Calculated properties

CoNb2O6 (P42/mnm) / r²SCAN / theoretical electronic band gap: 1.50 eV
β-As4S4 (C2/c) / HSE06+D3 / theoretical electronic band gap: 2.15 eV; vs observed: As4S4 (realgar, P21/c): optical gap 2.4 eV (photoconductivity)
CaK2I4 (Pbam) / HSE06 / theoretical electronic band gap: 4.81 eV
alpha-AlLiH4 (P21/c) / HSE06 / theoretical electronic band gap: 5.73 eV